Calculated properties

We ran r2SCAN on Na5Bi2H in Amm2 and found that its formation energy from the elements is -0.37 eV/atom.
We ran r2SCAN on VO(PO4) in P4/n and found that its electronic contribution to the dielectric constant from r2SCAN is 4.21.